amorphous In₂O₃ containing one interstitial O₂ molecule, at the edge of a void, where it stays an S = 1 O₂ molecule at net charge 0, neither O attached to a metal, electron chemical potential at the CBM, O₂ gas reservoir / HSE06 (relaxed in HSE06) (remark: a learned potential made the glass; not checked against measurements, and a related check on crystals missed; without dispersion; one site in one model; includes a lasting rearrangement of the glass) / ΔE_f (charge -2): 1.25 eV
N(CH₃)₂(ads) → CH₃NCH₂(ads) + H(ads) on NiSi(111) with mixed Ni/Si termination / optB88-vdW//rev-vdW-DF2 (remark: not checked against measurements) / reaction energy relative to isolated adsorbed species, without coadsorbate interactions: -0.54 eV